{"formula": "hexagonal BaCoPd4", "sg": "P-6m2", "case": "(11-20) slab", "xc": "PBEsol", "γ_surf [J m⁻²]": 1.31}
{"formula": "cubic FeNi7", "sg": "Fm-3m", "case": "(331) slab", "xc": "r2SCAN", "γ_surf [J m⁻²]": 2.49}
{"formula": "trigonal Mn7Al19", "sg": "P-3m1", "case": "(10-10) slab", "xc": "r2SCAN", "γ_surf [J m⁻²]": 1.34}
{"formula": "cubic PbPo", "sg": "Fm-3m", "case": "(331) slab", "xc": "r2SCAN+rVV10", "γ_surf [J m⁻²]": 0.45}
{"formula": "chalcopyrite-type LiPN2", "case": "(110) slab", "xc": "r2SCAN", "γ_surf [J m⁻²]": 2.08}
{"formula": "tetragonal Cs2SrCdI6", "sg": "I4/m", "case": "(101) slab", "xc": "r2SCAN+rVV10", "γ_surf [J m⁻²]": 0.25}
{"formula": "NaSi2N3", "sg": "Cmc21", "case": "(010) surface", "xc": "r2SCAN", "γ_surf [J m⁻²]": 1.86}
{"formula": "B20 FeSi", "case": "(111) slab", "xc": "r2SCAN", "γ_surf [J m⁻²]": 2.20}
{"formula": "NiFe2O4", "sg": "C2/m", "case": "(001) surface", "xc": "r2SCAN+U", "remark": "may be polar", "γ_surf [J m⁻²]": 1.39}
{"formula": "tetragonal ZnSn2Sb2", "sg": "I41/amd", "case": "(112) slab", "xc": "r2SCAN+rVV10", "γ_surf [J m⁻²]": 0.63}
{"formula": "C15 CaNi2", "case": "(331) slab", "xc": "r2SCAN", "remark": "perhaps lowered by a distortion", "γ_surf [J m⁻²]": 1.23}
{"formula": "rhombohedral Mn2FeRuO6", "sg": "R3", "case": "(0001) slab", "xc": "r2SCAN+U", "γ_surf [J m⁻²]": 0.96}